compound & symmetry & theory & formation energy [eV per atom] \\
\hline
BiSnAu & I4mm & r²SCAN+rVV10 & 0.1 \\